r²SCAN predicts that SrSc4Pd5 in P4/mmm has an elastic shear modulus of 36.6 GPa, an E of 97.5 GPa, a negative ratio of transverse to axial strain of 0.33, a calculated density of 6.91 g/cm3, a bulk modulus B of 96.1 GPa and a universal anisotropy factor A<sub>U</sub> of 0.18. r2SCAN+rVV10 shifted to the HSE06 gap predicts that CsRb<sub>2</sub>CaBr<sub>5</sub> in Immm has a n<sub>a</sub>(589 nm) of 1.68, a n (E ∥ b, λ = 589 nm) of 1.67 and a n<sub>c</sub>(589 nm) of 1.68.